{"compound": "Cr3O5", "space_group": "C2/c", "method": "r2SCAN+U", "nearest neighbours (Cr–O) [Å]": 1.87}
{"compound": "SrZr(PO4)2", "space_group": "P-1", "method": "r²SCAN", "elastic constant (C45) [GPa]": 2.0, "elastic constant (C46) [GPa]": -7.5, "elastic constant (C56) [GPa]": -12.8}
{"compound": "BiLi2IO6", "space_group": "R-3", "method": "r²SCAN", "volume [Å³/atom]": 12.1}
{"compound": "Zr3TiC2Se2", "space_group": "P3m1", "method": "r²SCAN", "elastic constant (C11) [GPa]": 290, "elastic constant (C12) [GPa]": 86.2, "elastic constant (C13) [GPa]": 95.3, "elastic constant (C33) [GPa]": 313, "elastic constant (C44) [GPa]": 129, "elastic constant (C14) [GPa]": 5.2}